Simulation summary

HSE06 run on HfZrNi4 (F-43m), neutral Hf-on-Ni antisite, 24-atom cell, from the pure elements (remark: doubtful: it includes the strain energy of another functional's geometry) finished: defect formation energy = 0.7 eV
B1WC run on AcHgO6I (P312), neutral H interstitial, 27-atom cell finished: calculated largest gap near E_F = 1.495 eV, calculated gap between the highest occupied and lowest unoccupied levels = 1.187 eV, total magnetization of the cell = 1 μ_B, largest local spin magnetic moment μ_spin = 0.172 μ_B
PBEsol run on BeP2(100) (No. 14), d_slab = 7.9 Å finished: calculated band gap E_g = 1.0 eV
DD-PBE0+SOC run on pyrite-type GeN2, substitutional F impurity at the N site (F_N), with 6.25% fluorine finished: calculated largest gap near E_F = 3.469 eV, calculated gap between the highest occupied and lowest unoccupied levels = 3.469 eV
HSE06 run on Fe3Al2(100) (No. 43), d_slab = 4.3 Å (remark: doubtful: the cell's symmetry or starting geometry may have kept it from a lower structure) finished: DOS near E_F (about ±0.2 eV) = 0.353 states/eV per atom, spin polarization near E_F = -33.98 %, largest local spin magnetic moment μ_spin = 3.044 μ_B
HSE06 run on Hf5N4(001) (No. 87), d_slab = 9.1 Å finished: DOS near E_F (about ±0.2 eV) = 0.339 states/eV per atom
PBEsol run on ilmenite ZnSnO3, substitutional Mg impurity at the Sn site (Mg_Sn), site fraction 1/8 finished: total magnetization of the cell = 2 μ_B, largest local spin magnetic moment μ_spin = 0.171 μ_B
HSE06 run on MgAgSn(110) (No. 139), d_slab = 4.5 Å (remark: doubtful: it includes the strain energy of another functional's geometry) finished: surface energy per unit area = 0.6 J/m²